DFT results

We ran DFT-r2SCAN on the (100) surface of RhCr (Cmmm, no. 65) (5.7 Å film) and found that its work function Φ is 4.70 eV. We ran r2SCAN+rVV10 on the (10-11) surface of Co6TaSi6 (P6/mmm, no. 191) (7.3 Å film) and found that its work function Φ is 5.13 eV. When the (10-10) surface of In3Ir2Sc3 (P-62m, no. 189) (6.4 Å film) is calculated with DFT-HSE06, the work function Φ is 3.70 eV. When the (110) surface of ordered Hf0.25Zr0.75N (P4/mmm, no. 123) (6.8 Å film) is calculated with DFT-r2SCAN, the work function Φ is 2.10 eV.